Simulation summary

theta-Al2O3 [C2/m], vacancy–H defect pair (V_Al–H_i), charge 0, spin 1, on the Al site with 4 O at a mean 1.77 Å, about C1 symmetry, nucleus: H with 1 O at 0.97 Å, part of the defect, 6.21 Å from the atom with the most spin by DD-PBE0 on HSE06 geometries → isotropic ¹H HFCC a_iso -0.07 MHz, ¹H anisotropic hyperfine constant b (A∥ = a + 2b) 1.73 MHz, spin density integrated over the atom's Voronoi cell 0.001 electrons